Computed values

| formula | symmetry | system | theory | remark | result |
|---|---|---|---|---|---|
| Pr3Co2Sn7 | Cmmm | - | r2SCAN | another defect is cheaper | energy of the cheapest swap of two unlike atoms 1.72 eV |
| Ge2SiSe6 | C2/c | - | r²SCAN+rVV10 | - | bulk modulus 28 GPa |
| Cu1 Ni1 Sb2 (10-10) | P-3m1 | without spin polarization | r2SCAN | - | surface energy 0.72 J/m2 |
| C4 Nb1 Ti5 | C2/m | Co_i | r2SCAN | - | binding energy of one added Co atom -1.85 eV; volume that one added Co atom takes up 6.5 Å³; change of the cell's net moment with one Co atom added -2.08 μB |
| Ag3 As1 S4 | Pmn2_1 | - | HSE06 | - | theoretical least direct gap 1.57 eV; theoretical band gap with spin-orbit coupling 1.56 eV |
| Zn2GeSe4 | I-42m | - | r²SCAN+rVV10 | - | density 5.14 g/cm³; energy above competing phases 5 meV/atom; cohesive energy 3.20 eV/atom |
| W9C4 | R32 | (01-11) surface | r2SCAN | - | surface energy 2.95 J/m2 |
| Y15Ag16SbSe32 | P1 | (11-1) surface | PBEsol | - | surface energy 0.54 J/m2 |